Computed values

According to SevenNet-0+D3(BJ) (machine-learned potential), Li3AlAs2Mo2O14 (space group P-1) (-2.4% uniaxial strain along [001]) has an energy relative to the unstrained cell of 2.110 meV/atom and a uniaxial stress, positive in tension of -2.494 GPa.
At the PET-OMat-S (machine-learned potential) level, L10 NiFe (space group P4/mmm) (-4.5% biaxial strain in the (001) plane, other dimensions held) shows an energy relative to the unstrained cell of 26.38 meV/atom and a mean in-plane stress, positive in tension of -8.874 GPa.
According to r²SCAN+rVV10, AgO4I (space group I-42m) (+2% isotropic strain within the (001) plane) has an energy relative to the unstrained cell of 2.575 meV/atom and a mean in-plane stress, positive in tension of 1.470 GPa.
According to PET-OMAD-S (machine-learned potential), tetragonal tungstic oxide (space group P4/ncc) (+3% isotropic strain within the (100) plane) has an energy relative to the unstrained cell of 13.35 meV/atom and a mean in-plane stress, positive in tension of 4.879 GPa.